Computed values

| compound | system | method | remark | E_th (thermochemical, 0 K) [eV] |
|---|---|---|---|---|
| dissociative electron attachment to gas-phase GeH(OH)3 forming OH⁻ and GeH(OH)2 | - | ωB97M-V//ωB97X-D3(BJ) | not checked against measurements | 2.76 |
| gas-phase DEA reaction HfF(OH)2 + e⁻ → Hf(OH)2⁻ + F | - | PBE0-D3(BJ)//ωB97X-D3(BJ) | not checked against measurements | 6.47 |
| dissociative electron attachment to gas-phase C2F5COF forming CF3⁻ and CF2CFO | parent molecule: pentafluoropropionyl fluoride | r2SCAN-D4//ωB97X-D3(BJ) | not checked against measurements | 1.66 |
| the gas-phase dissociative electron attachment e⁻ + SnCl3(OCH2CF3) → SnCl2(OCH2CF3)⁻ + Cl | - | B2GP-PLYP-D3(BJ)//ωB97X-D3(BJ) | not checked against measurements | -0.73 |
| gas-phase DEA reaction RhHCl + e⁻ → RhCl⁻ + H | - | CCSD(T)//ωB97X-D3(BJ) | not checked against measurements | 1.02 |
| reaction IrI(CO)2(g) + e⁻ → Ir(CO)2⁺(g) + I⁻(g) + e⁻ | - | r2SCAN-D4//ωB97X-D3(BJ) | not checked against measurements; a ground state's spin is unsure | 8.54 |
| gas-phase DEA reaction GeFI + e⁻ → GeF⁻ + I | - | CCSD(T)//ωB97X-D3(BJ) | not checked against measurements | 1.84 |
| electron-attachment-induced cleavage of vapor-phase NbF2Cl2 into neutral NbFCl2 and the atomic fluorine anion | - | PBE0-D3(BJ)//ωB97X-D3(BJ) | not checked against measurements | 2.25 |
| electron-attachment-induced cleavage of vapor-phase GaFI2 into neutral GaFI and the atomic iodine anion | - | PBE0-D3(BJ)//ωB97X-D3(BJ) | not checked against measurements | -0.15 |
| the gas-phase dissociative ionization e⁻ + In(vinyl)3 → In(vinyl)2 + C2H3⁺ + 2 e⁻ | - | ωB97M-V//ωB97X-D3(BJ) | not checked against measurements | 11.58 |
| gas-phase dissociative electron attachment e⁻ + SnMe3(NSi2H6) → SnMe3⁻ + NSi2H6 | - | PBE0-D3(BJ)//ωB97X-D3(BJ) | not checked against measurements | 2.17 |
| electron-attachment-induced OH loss from gas-phase RuO2(OH)2 giving RuO2(OH)⁻ | - | B2GP-PLYP-D3(BJ)//ωB97X-D3(BJ) | not checked against measurements | 0.28 |
| the gas-phase dissociative ionization e⁻ + AsF2Br → AsF2⁺ + Br + 2 e⁻ | - | r2SCAN-D4//ωB97X-D3(BJ) | not checked against measurements | 12.11 |
| gas-phase electron–MoSF2 collision process yielding the MoF2⁺ fragment ion, a neutral S atom and 2 free electrons | - | CCSD(T)//ωB97X-D3(BJ) | not checked against measurements; some of this molecule's thresholds have a large triples correction | 13.54 |
| gas-phase dissociative ionization e⁻ + CF3OCF=CF2 → CF2CFO + CF3⁺ + 2 e⁻ | parent molecule: perfluoro(methyl vinyl ether) | PBE0-D3(BJ)//ωB97X-D3(BJ) | - | 11.23 |
| gas-phase electron–SiH(NH2) collision process yielding the Si(NH2)⁺ fragment ion, a neutral H atom and 2 free electrons | - | ωB97M-V//ωB97X-D3(BJ) | not checked against measurements | 9.87 |